Simulation summary

r2SCAN molecular dynamics run on bare bixbyite Y2O3(111), recoil ejection of O from the surface, kick along the outward normal to the O atom, which has 3 O-Y bonds to the surface and is outermost, 1.94 nm² cell at 0 K, one trajectory after a recoil of 10.19 eV finished: force pulling the O back (at 55.73 fs) = 0.42 eV/Å, force pulling the O back (at 69.08 fs) = 0.23 eV/Å
r2SCAN molecular dynamics run on bare rutile TiO2(110), recoil ejection of O from the surface, 50° off-normal (outward) kick at a random open azimuth to the topmost O with 2 O-Ti bonds to the surface, 11.1 eV, one trajectory, 1.15 nm² cell, 0 K finished: force pulling the O back (at 7.31 fs) = 3.74 eV/Å, force pulling the O back (at 17.29 fs) = 3.01 eV/Å, force pulling the O back (at 34.46 fs) = 0.50 eV/Å, force pulling the O back (at 59.36 fs) = 0.12 eV/Å, force pulling the O back (at 83.94 fs) = 0.10 eV/Å